Within rev-vdW-DF2, C (R-3m) (input structure: variant 1 in space group R-3m) is found to have a total energy with respect to the P63/mmc structure of 5.71 meV/atom.

hcp Mg (P63/mmc) (started as hcp) was studied in TPSS (remark: doubtful: it includes the strain energy of another functional's geometry), where its total energy with respect to the P63/mmc structure equals -7.45 meV/atom.

wurtzite AlN (P63mc) was studied in PET-OMat-S (machine-learned potential), where its total energy with respect to the P63/mmc structure equals -114.6 meV/atom.

AlB2-type MoB2 was studied in rVV10 (remark: doubtful: it includes the strain energy of another functional's geometry), where its total energy with respect to the P63/mmc structure equals 154.0 meV/atom.

Within rev-vdW-DF2, NaCl-type GaTe (remark: doubtful) is found to have a total energy with respect to the P63/mmc structure of 90.85 meV/atom.

Within LDA (VWN), InS (P63/mmc) (atoms initially in the NiAs-type arrangement) (remark: doubtful: it includes the strain energy of another functional's geometry) is found to have a total energy with respect to the P63/mmc structure of 102.2 meV/atom.

Within GFN1-xTB (tight binding), hcp Ag (P63/mmc) (started as hcp) is found to have a total energy with respect to the P63/mmc structure of 1.06 meV/atom.

Within WC, PbO-type FeTe (remark: doubtful: it includes the strain energy of another functional's geometry) is found to have a total energy with respect to the P63/mmc structure of -6.56 meV/atom.

Within PBEsol+D3(BJ), beta-CuSe (remark: doubtful: it includes the strain energy of another functional's geometry) is found to have a total energy with respect to the P63/mmc structure of -17.17 meV/atom.

rutile SnO2 was studied in r2SCAN, where its total energy with respect to the P63/mmc structure equals -554.0 meV/atom.

BaCO3 (C2/m) was studied in MACE-MPA-0 (machine-learned potential), where its total energy with respect to the P63/mmc structure equals -78.12 meV/atom.

Within revPBE+D3(BJ), anti-PbCl2-type Cs2Se (remark: doubtful: it includes the strain energy of another functional's geometry) is found to have a total energy with respect to the P63/mmc structure of -39.63 meV/atom.